Computed values

When Y12Cu5Al (space group Immm, #71) is calculated with r²SCAN, the volume is 26 Å³/atom.
We ran r2SCAN+rVV10 on MgNi2Bi4 (space group Cmcm, #63) and found that its shear modulus is 20.4 GPa, its Young's modulus is 52.8 GPa, its Poisson ratio is 0.29, its density is 9.69 g/cm³, its hydrostatic bulk modulus is 40.6 GPa and its universal anisotropy index is 1.9.